PBEsol Born charges gives the cell's unreacted Si-H bonds (2, held in place) around the step O-H* + MoO2Cl2 → O-MoO2Cl* + HCl on Si(100)-(2×1), with one OH and one H on each dimer, and every OH on the same side of the row (1.2 nm² cell) (remark: not checked against measurements; rough, from few k-points) a total infrared stretching intensity before the reaction step, polarised perpendicular to the surface of 27 km/mol.